Computed values

Within GGA-PBEsol, ilmenite NaBiO3 (#148) ([11-20]–[1-100] shear strain: +3.6%) (remark: doubtful) is found to have a hole mass (harmonic mean over directions) of 4.126 m_e.